formula, space group, system, functional, remark, valence band maximum below the vacuum level [eV]
LiInI4O12, -, "Ge-on-I substitution (Ge_I) (site 2 of 2) in a sheet, 1/8 substitution", r²SCAN, doubtful, 7.33
Cd3Zn2S3Te2, "I-4m2, tetragonal", "(1 0 0) facet, 6.3 Å slab", HSE, -, 5.63
wurtzite MnSe, -, "(10-10) facet, 3.6 Å slab", SCAN+rVV10, not the ground state, 4.69
Ca3N2, "P-3m1, trigonal", "(10-11) facet, 8.9 Å slab", TASK, -, 1.86